Computed values

Formula, Symmetry, System, Method, Strain energy per atom [meV/atom], avg. in-plane stress (+ = tension) [GPa]
NiCoFe, "Imm2, orthorhombic", +2% biaxial strain in the (001) plane, MACE-MPA-0 (machine-learned potential), 8.745, 6.055
In2S2Se, "Cc, monoclinic", "-4.5% biaxial strain in the (001) plane, other dimensions held", PET-MAD-S 1.6 (machine-learned potential), 60.96, -10.29